rock salt TiC [Fm-3m]
functional: r2SCAN
modulus of elasticity in shear: 193 GPa
E: 466 GPa
expt.: shear modulus = 186 GPa (face centered cubic), Young's modulus = 462 GPa (298 K)

Er2Fe2Ge2C [C2/m]
functional: r2SCAN
modulus of elasticity in shear: 61 GPa
E: 155 GPa

Y3Ni [Pnma]
functional: r2SCAN
modulus of elasticity in shear: 20 GPa
E: 53 GPa

Ba2Te3 [P-1]
functional: r²SCAN+rVV10
modulus of elasticity in shear: 10 GPa
E: 27 GPa